DFT results

orthorhombic In3IrSr in Imma, #74 / r2SCAN / principal EFG component V_zz at the Ir site: -2.69 ×10²¹ V/m² / EFG asymmetry parameter η at the Ir site: 0.24 / modulus of the iridium nuclear quadrupole coupling e²Qq/h: 53.0 MHz / highest nuclear quadrupole resonance frequency of iridium: 26.8 MHz
monoclinic Au2CoLa6N in P21/c, #14 / r2SCAN / principal EFG component V_zz at the Au site: -13.9 ×10²¹ V/m² / EFG asymmetry parameter η at the Au site: 0.85